## FeInReO6 (P-42_1m, #113)
r2SCAN results
maximum local moment m_max: 3.78 μB
magnetization: 0.00 T
magnetic energy difference ΔE = E_other − E_FM (lowest-energy other order): -6 meV per magnetic atom

## CaMgFe2O5 (Cmcm, #63)
r2SCAN+U results
ρ: 4.50 g/cm³
decomposition energy (negative if stable): 22 meV/atom

## Ru2O5 (C2/c, #15), (301) surface plane
r2SCAN results
E_vac − E_F: 6.3 eV

## Nb2SiO5 (P-1, #2)
r2SCAN results
ρ: 4.91 g/cm³
decomposition energy (negative if stable): 64 meV/atom
E_coh per atom: 6.65 eV per atom